Formula; Space group; Case; Theory; Remark; Result
O interstitial at the asymmetric 64° (8 -9 1 12)/(3 2 -5 -18) grain boundary in hcp Ru; -; site ranked 99 of 159 from the most stable by a learned potential, 0.8 solute atoms per nm²; r2SCAN + Landauer transport; this method missed its lab check on pure metals' clean boundaries; "increase in resistance-area product over the clean boundary 0.071 fΩ m²; RA product 0.763 fΩ m²; average reflection probability R for electrons incident from the (8 -9 1 12) grain 56.0 %; average reflection probability R for electrons incident from the (3 2 -5 -18) grain 57.7 %; ballistic Landauer conductance per unit area 0.7452 ×10¹⁵ S/m²"
H-covered GaN(0001), strained by +1.5% in its plane; -; reaction H* + H* → H2(g) (recombinative desorption) at two neighbouring top atoms (Ga-H and Ga-H), H on three top atoms in four, 1.08 nm² cell; RPBE//r2SCAN+rVV10; r2SCAN+rVV10 missed its lab check on barriers; "E_a 2.28 eV; barrier for the back reaction of the adsorbed products 0.27 eV"
beta-trisilicon tetranitride; -; Sn_{Si} center, charge -2; r2SCAN; -; "net atomic charge from Bader analysis for one Si atom 3.7 Å from the center of the defect 3.07 e; net atomic charge from Bader analysis for one Si atom 3.8 Å from the center of the defect 3.07 e"
amorphous-phase Ga2O3; -; "O atom (bonded to 3 Ga; 2.92 Å from the defect) at interstitial H (charge -1; as H on metal; nearest metals Ga at 1.5 Å, Ga at 2.3 Å, Ga at 3.0 Å, Ga at 3.4 Å and Ga at 3.5 Å)"; HSE06 on r2SCAN geometries; "such values missed their lab check; a learned potential made the glass; usually not the lowest form at this charge; includes a lasting rearrangement of the glass"; C_Q(¹⁷O) 4.22 MHz
gas-phase dissociative electron attachment e⁻ + GeHMeCl → GeHMe + Cl⁻; -; -; CCSD(T)//ωB97X-D3(BJ); not checked against measurements; 0 K thermochemical threshold energy -0.48 eV
SiH* ⟶ H* + Si* dissociation on the Si-terminated (111) facet of CoSi2; -; -; harmonic transition-state theory on optB88-vdW//rev-vdW-DF2; the same calculation in rev-vdW-DF2 missed its lab check on barriers; "log10 k_fwd (s⁻¹) at 200 °C 5.0; log10 k_fwd (s⁻¹) at 300 °C 6.5; log10 k_fwd (s⁻¹) at 400 °C 7.5; log10(k_rev/s⁻¹) at 300 °C, per site at unit coverages 6.4"
IGZO (ZnInGaO4); R3m, No. 160; Ti_{Ga} center, ordered model, charge +1, no free-carrier scattering, 1e20 defects/cm³; PBEsol (partly with r2SCAN force constants) + T-matrix and Boltzmann transport; "the same calculation in r2SCAN missed its lab check on dopants that give free carriers; the real, disordered material conducts heat much less well"; "average phonon-defect scattering rate at 0.5 THz due to the mass difference only 0.00060 ns⁻¹; average phonon-defect scattering rate at 1 THz due to the mass difference only 0.0092 ns⁻¹; average phonon-defect scattering rate at 1.5 THz due to the mass difference only 0.048 ns⁻¹; average phonon-defect scattering rate at 2 THz due to the mass difference only 0.14 ns⁻¹; average phonon-defect scattering rate at 3 THz due to the mass difference only 0.33 ns⁻¹; average phonon-defect scattering rate at 4 THz due to the mass difference only 1.8 ns⁻¹"
PF3⁻ formation from gaseous IrH(PF3)4 by electron-induced ion-pair dissociation, leaving IrH(PF3)3⁺; -; -; r2SCAN-D4//ωB97X-D3(BJ); not checked against measurements; 0 K thermochemical threshold energy 10.47 eV
reaction MoF2(g) → MoF(g) + F(g); -; -; r2SCAN-D4//ωB97X-D3(BJ); not checked against measurements; bond cleavage energy at 0 K 5.25 eV
one In atom on free-standing graphene with a six-atom hole (one ring) whose 6 rim atoms are replaced by N; -; -; HSE06+rVV10 on r2SCAN+rVV10 geometries; "not checked against measurements; leaving the opening costs more"; trans-sheet penetration energy barrier measured from the as-landed position 0.23 eV
dissociation of adsorbed CH3CH2CH into adsorbed CH3CH2C and H on Mo(110); -; -; r2SCAN+rVV10//rev-vdW-DF2; not checked against measurements; reaction energy with each species adsorbed separately -0.82 eV
clean Cu(111) single-crystal surface; -; ordered monolayer of the sulfonic acid C18H38O3S (R-SO3H → RSO3* + ½ H2, R = octadecyl), 3.64 molecules per nm², 1 per cell; rev-vdW-DF2; "this kind of calculation missed its lab check; such tilts were far too large"; tail-group tilt (from surface normal) 53 deg